Si-Ge bond breaking by H2O in the water-solvated SiF$_3$-Ge(GeH$_3$)$_3$ cluster model of SiGe (extra explicit H2O: 3, medium: pure water, mechanism: associative) was studied in ωB97M-V/SMD//B3LYP-D4 (remark: this method missed its lab check), where its E$_{el}$(product complex) − E$_{el}$(separated reactants) equals -100.6 kJ/mol.

aqueous-phase Si–O bond breaking by HF in the Si(OH)$_3$-OC$_2$H$_5$ cluster modelling deposited SiO$_2$ (3 additional explicit water molecules, 1 M etchant, associative mechanism) was studied in ωB97M-V/SMD//B3LYP-D4 (remark: this method missed its lab check), where its E$_{el}$(product complex) − E$_{el}$(separated reactants) equals -66.9 kJ/mol.

Within ωB97M-V/SMD//B3LYP-D4, the aqueous cleavage of the Si-O bond of Si-OH at a corner of the cage Si4O6, whose other corners bear H (a cluster model of SiO2) by OH⁻ (3 additional explicit water molecules, 1 M etchant, associative mechanism) (remark: this method missed its lab check) is found to have an E$_{el}$(product complex) − E$_{el}$(separated reactants) of -108.9 kJ/mol.

Zr-N scission by HF$_2$⁻ at an oxidized Zr nitride surface (aqueous, cluster model ZrF$_3$-NH$_2$) (3 extra explicit H2O, [etchant] = 1 M, incoming ligand coordinates to the metal first) was studied in ωB97M-V/SMD//B3LYP-D4 (remark: this method missed its lab check; includes the metal's uptake of water; the metal may hold too few waters), where its E$_{el}$(product complex) − E$_{el}$(separated reactants) equals -288.2 kJ/mol.

the aqueous cleavage of the Si-H bond of SiH(NH2)2-H (a cluster model of hydrogen-rich nitride or polysilazane) by HF (3 additional explicit water molecules, 1 M etchant, associative mechanism) was studied in ωB97M-V/SMD//B3LYP-D4 (remark: this method missed its lab check), where its E$_{el}$(product complex) − E$_{el}$(separated reactants) equals -203.1 kJ/mol.

H$_3$PO$_4$-induced splitting of Si(OH)$_2$F-OSi(OH)$_3$ (SiO$_2$ model cluster) at its Si–O bond under aqueous conditions (no extra explicit waters, [etchant] = 1 mol/L, by an associative mechanism) was studied in ωB97M-V/SMD//B3LYP-D4 (remark: this method missed its lab check), where its E$_{el}$(product complex) − E$_{el}$(separated reactants) equals -40.1 kJ/mol.

the aqueous oxidation of the Si-Si bond of SiH(OH)$_2$-SiH$_3$ (a silicon cluster model) by peracetic acid with HF (nonconcerted oxidation, 3 additional explicit H₂O, 1 M preformed etchant complex) was studied in ωB97M-V/SMD//B3LYP-D4 (remark: this method missed its lab check), where its E$_{el}$(product complex) − E$_{el}$(separated reactants) equals -601.1 kJ/mol.

Within ωB97M-V/SMD//B3LYP-D4, HF-induced splitting of Si(OH)F$_2$-OSiH$_3$ (SiO$_2$ model cluster) at its Si–O bond under aqueous conditions (2 additional explicit water molecules, 1 M etchant, associative mechanism) (remark: this method missed its lab check) is found to have an E$_{el}$(product complex) − E$_{el}$(separated reactants) of -38.0 kJ/mol.

Hf–O bond cleavage by F⁻ in the hafnium silicate cluster model Hf(OSiH$_3$)$_2$(OH)-OSiH$_3$ in aqueous solution (3 extra explicit H2O, [etchant] = 1 M, incoming ligand coordinates to the metal first) was studied in ωB97M-V/SMD//B3LYP-D4 (remark: this method missed its lab check; includes the metal's uptake of water; the metal may hold too few waters; forms with a further bridge, which can be much lower, were left out), where its E$_{el}$(product complex) − E$_{el}$(separated reactants) equals -132.7 kJ/mol.

the aqueous cleavage of the Si-H bond of Si-H at a corner of a ten-atom cage cut from silicon and capped with H, as on a (111) face (a cluster model of silicon) by NH2O⁻ (3 additional explicit water molecules, 1 M etchant, associative mechanism) was studied in ωB97M-V/SMD//B3LYP-D4 (remark: this method missed its lab check), where its E$_{el}$(product complex) − E$_{el}$(separated reactants) equals -30.4 kJ/mol.

the aqueous cleavage of the Sn-O bond of Sn(OH)3-OGa(OH)2(H2O) (a cluster model of an oxide of In, Ga, Zn or Sn, such as IGZO or ITO) by H2O2 (keeping its O-O bond) (3 further explicit waters, etchant at 1 mol/L, a path on which the metal first binds the new group) was studied in ωB97M-V/SMD//B3LYP-D4 (remark: this method missed its lab check; includes the metal's uptake of water; the metal may hold too few waters; forms with a further bridge, which can be much lower, were left out), where its E$_{el}$(product complex) − E$_{el}$(separated reactants) equals -118.8 kJ/mol.

the aqueous acid hydrolysis with H$_3$O⁺ of the Sn–O bond of Sn(OH)$_3$–OSi(OH)$_3$ (cluster model of Sn silicate) (with 3 extra water molecules treated explicitly, 1 mol L⁻¹ etchant, via hydrolysis) was studied in ωB97M-V/SMD//B3LYP-D4 (remark: this method missed its lab check; includes the metal's uptake of water; the metal may hold too few waters; forms with a further bridge, which can be much lower, were left out), where its E$_{el}$(product complex) − E$_{el}$(separated reactants) equals -107.9 kJ/mol.